- NH2/NH-terminated β-Si3N4(0001) (6.0 NH2 nm⁻², 6.0 NH nm⁻²), band of the antisymmetric N-H stretch of weakly hydrogen-bonded NH2 bonded to Hf and Si (one mode per cell) at the reacting site after the step N-H* + Hf(OMe)4 → N-Hf(OMe)3* + MeOH, cell area 1.5 nm²: r²SCAN+rVV10 (remark: such values missed their lab check in r2SCAN+rVV10; the product may have lower forms; rough for a hydrogen-bonded group) anharmonic wavenumber (Morse estimate) 3434 cm-1
- α-cristobalite SiO2(101) surface with 4.9 single silanol groups per nm², band of the O-H stretch of hydrogen-bonded OH bonded to Si (the lower in wavenumber of 2 such; one mode per cell) at the reacting site after the step Hf-O-H* + SiCl4 → Hf-O-SiCl3* + HCl (earlier: HfCl4 binds at O-H and loses Cl as HCl, then H2O replaces the grafted group's Cl with OH, releasing HCl (three times)), cell area 1.6 nm²: r²SCAN+rVV10 (remark: such values missed their lab check in r2SCAN+rVV10; the product may have lower forms; rough for a hydrogen-bonded group) anharmonic wavenumber (Morse estimate) 3193 cm-1